Calculated properties

Compound, Case, Method, Remark, Result
surface-hydroxylated (0001) α-Al2O3 (areal density of bridging OH = 15.3 nm⁻²), "O atom (bonded to C and Ta; accepting 2 H bonds from O; one of 5 alike) of intact adsorbed Ta(OEt)5, adsorption density 0.73 nm⁻²", HSE06 ΔSCF on r2SCAN+rVV10 geometries, "its lab check passed, but had no case like this", "O 1s core ionization energy (relative to the vacuum level of the surface with no adsorbate, calibrated using one experimental peak) 535.67 eV; ΔBE(O 1s) vs. the substrate peak 1.51 eV"
monoclinic HfO2 (-111) surface after fluorination (18.3 × 10¹⁴ F atoms/cm²), "surface O atom (bonded to 3 Hf; 4.7 Å below the adsorbate-free surface's top heavy atom; one of 2 alike) beside intact adsorbed TaCl5, adsorption density 0.76 nm⁻²", PBEsol ΔSCF on r2SCAN+rVV10 geometries, "its lab check passed, but had no case like this; the surface is metastable, as it has a lower form; partly dissociated, with a bond stretched by over 18%; a bond of the surface opens", "O 1s core ionization energy (relative to the vacuum level of the surface with no adsorbate, calibrated using one experimental peak) 537.39 eV; ΔBE(O 1s) vs. the substrate peak -0.44 eV"
(101)-oriented α-cristobalite SiO2 with a single-silanol surface concentration of 4.9 × 10¹⁴ cm⁻², "surface O atom (bonded to Si, and to Si of the adsorbate; level with the adsorbate-free surface's top heavy atom) beside the adsorbed product of the step O-SiH(NMe2)2* + O3 → O-SiH(NMe2)(NMeCH2-OOOH)* (earlier: SiH(NMe2)3 binds at O-H and loses NMe2 as HNMe2), adsorption density 0.61 nm⁻²", HSE06 ΔSCF on r2SCAN+rVV10 geometries, "its lab check passed, but had no case like this; the product may have lower forms", "O 1s core ionization energy (relative to the vacuum level of the surface with no adsorbate, calibrated using one experimental peak) 537.73 eV; ΔBE(O 1s) vs. the substrate peak -0.22 eV"
"bare θ-TaN(0001), ending in Ta", "O atom (in C6MoO6; bonded to C; one of 2 alike) of reacted Mo(CO)6 (split into C5MoO5 (on Ta) and CO (on Ta)), coverage 1.12 per nm²", PBEsol ΔSCF on r2SCAN+rVV10 geometries, "its lab check passed, but had no case like this; the surface is metastable, as it has a lower form; other products may be lower; a charge-transfer final state, so the main line may lie higher", "O 1s BE (vs. E_F, one-point calibration to experiment) 532.66 eV"
"(0001)-oriented wurtzite-phase ZnO, surface-hydroxylated to 5.6 bridging OH groups/nm²", "surface O atom (bonded to 2 Zn, and to Sn of the adsorbate; 0.2 Å above the adsorbate-free surface's top heavy atom) beside the adsorbed product of the step O-H* + SnMe(NMe2)3 → O-SnMe(NMe2)2* + HNMe2, adsorption density 0.92 nm⁻²", PBEsol ΔSCF on r2SCAN+rVV10 geometries, "its lab check passed, but had no case like this; the slab has an unscreened polarization field; the slab's own field lowers the top's lines by roughly 0.2 eV against the substrate's; the product may have lower forms", "O 1s core ionization energy (relative to the vacuum level of the surface with no adsorbate, calibrated using one experimental peak) 532.55 eV; ΔBE(O 1s) vs. the substrate peak -0.97 eV"
"fluorinated anatase TiO2(101), with 5.2 terminal F and 5.2 bridging F per nm²", "O atom (bonded to H and C, and to Ti of the surface; donating an H bond to F) of intact adsorbed EtOH, coverage 0.86 per nm²", r2SCAN ΔSCF on r2SCAN+rVV10 geometries, "its lab check passed, but had no case like this", "O 1s core ionization energy (relative to the vacuum level of the surface with no adsorbate, calibrated using one experimental peak) 539.61 eV; ΔBE(O 1s) vs. the substrate peak 2.27 eV; O 1s core-level shift excluding final-state screening, relative to the same line of the substrate 0.47 eV; final-state relaxation term in BE(O 1s) − BE(substrate O 1s) 1.80 eV"